Computed values

1. HfSi2Ti in Cmmm: DFT (LDA) atomic volume 15.2 Å^3/atom
2. Cs2F4Pd in I4/mmm: DFT (LDA) atomic volume 18.4 Å^3/atom
3. Co3FeMnSi3 in P-31m: DFT-PBE atomic volume 11.8 Å^3/atom
4. CNZr2 in Fd-3m: PET-MAD-S 1.6 (machine-learned potential) atomic volume 12.6 Å^3/atom
5. GaInSeTe in Fmmm: DFT-PBE atomic volume 29.2 Å^3/atom
6. As4Cr3Mo in P2/m: DFT-PBEsol atomic volume 15.7 Å^3/atom
7. CuNi in Pm-3m: DFT-PBEsol atomic volume 10.8 Å^3/atom
8. Br3Cl3Cs2Sn2 in P-4m2, +3.6% axial strain in the [100] direction: DFT-PBE atomic volume 39.6 Å^3/atom